Computed values

compound & space group & method & mean nearest-neighbour (NN) distance of rubidium for a coordination number of 8 [Å] \\
\hline
orthorhombic RbKMn₂Cl₆ & Cmmm, No. 65 & r2SCAN meta-GGA & 3.420 \\